compound & space group & case & expt. & theory & result \\
\hline
MnRuAs & P-62m, no. 189 & - & saturation moment per atom = 1.3 μB (Fe2P type) & PBE & magnetic moment per atom 1.32 Bohr magnetons per atom \\
Ga$_4$PAsSb$_2$ & P1, no. 1 & +2.25% [100] uniaxial strain, lateral dimensions fixed & - & PBE & mean NN distance 2.514 Å; shortest Ga–neighbor distance in the first coordination shell 2.423 Å; largest Ga–ligand distance in the first coordination shell 2.736 Å \\